DFT results

- rutile TiO2 [P42/mnm]: LAK calculated smallest direct gap 2.384 eV; vs experimental value: smallest direct gap 3.2 eV (rutile)
- MgCN2 [P63/mmc]: HSE06 calculated smallest direct gap 5.371 eV
- BAl2N3 [Cc, #9]: PBE0-1/3 calculated smallest direct gap 6.006 eV
- tetragonal germanium dioxide, (110)-plane biaxial strain: -0.75%: TPSSh calculated smallest direct gap 3.229 eV; vs experimental value: unstrained GeO2 (rutile, P42/mnm): band gap 4.6 eV